Within r²SCAN, a Re3Ni4(105) slab [I4/mmm, No. 139] (no spin) is found to have a work function of 5.0 eV.